Simulation summary

| Compound | System | Method | Remark | Result |
|---|---|---|---|---|
| aminated monoclinic HfO2(001) slab with 3.8 NH2 and 3.8 OH per nm², both in bridge sites | F atom (bonded to Si; accepting an H bond from N) of intact adsorbed SiF4, coverage = 0.95/nm2 | PBEsol ΔSCF on r2SCAN+rVV10 geometries | its lab check passed, but had no case like this; the surface is metastable, as it has a lower form | F 1s core ionization energy (relative to the vacuum level of the surface with no adsorbate, calibrated using one experimental peak) 690.78 eV |
| bare W(110) | F atom (in F4W; bonded to W, and to W of the surface; F-W 1.99 Å, F-surface W 2.12 Å) of the adsorbed product of the step WF5* → WF4* + F* (earlier: WF6 dissociates at its bond to F), coverage 0.88 per nm² | RPBE ΔSCF on r2SCAN+rVV10 geometries | its lab check passed, but had no case like this; the product may have lower forms | F 1s BE (vs. E_F, one-point calibration to experiment) 685.16 eV |
| F-covered AlN(0001) (3 F per 4 topmost Al) | surface F atom (bonded to Al; level with the adsorbate-free surface's top heavy atom; one of 5 alike) beside intact adsorbed WF6, coverage = 1.00/nm2 | r2SCAN ΔSCF on r2SCAN+rVV10 geometries | its lab check passed, but had no case like this; the slab has an unscreened polarization field; the slab's own field lowers the top's lines by roughly 0.55 eV against the substrate's; a bond of the surface opens | F 1s core ionization energy (relative to the vacuum level of the surface with no adsorbate, calibrated using one experimental peak) 690.15 eV |
| fluorinated wurtzite ZnO(10-10), with 11.9 F per nm² | F atom (bonded to Zn of the surface) of reacted ClF3 (split into ClF2 (on O and Zn) and F (on Zn)), coverage 0.75 per nm² | PBEsol ΔSCF on r2SCAN+rVV10 geometries | its lab check passed, but had no case like this; the surface is metastable, as it has a lower form; other products may be lower | F 1s core ionization energy (relative to the vacuum level of the surface with no adsorbate, calibrated using one experimental peak) 690.15 eV |
| dimerized Si(100) (2×1) fully covered by NH2/H pairs, one per dimer, with the NH2 groups in line along one side of the row | F atom (in C4F6; bonded to C; one of 6 alike) of reacted hexafluorobutadiene (turned into C4H4F6N2 (with H4N2 from the slab, on Si)), coverage = 0.85/nm2 | HSE06 ΔSCF on r2SCAN+rVV10 geometries | its lab check passed, but had no case like this; other products may be lower | F 1s core ionization energy (relative to the vacuum level of the surface with no adsorbate, calibrated using one experimental peak) 691.00 eV |
| clean hexagonal La2O3(0001) | F atom (in F5Mo; bonded to Mo, and to 2 La of the surface; F-Mo 2.07 Å, F-surface La 2.70 to 2.71 Å) of reacted MoF6 (split into F5MoO (with O from the slab, on La) and F (on La)), coverage = 0.83/nm2 | r2SCAN ΔSCF on r2SCAN+rVV10 geometries | its lab check passed, but had no case like this; other products may be lower; a little less sure, as it converged slowly | F 1s core ionization energy (relative to the vacuum level of the surface with no adsorbate, calibrated using one experimental peak) 689.67 eV |
| ZrO2(-111) (monoclinic, clean surface) | F atom (bonded to C, and to Zr of the surface) of intact adsorbed CHF3, coverage = 0.75/nm2 | r2SCAN ΔSCF on r2SCAN+rVV10 geometries | its lab check passed, but had no case like this | F 1s core ionization energy (relative to the vacuum level of the surface with no adsorbate, calibrated using one experimental peak) 693.74 eV |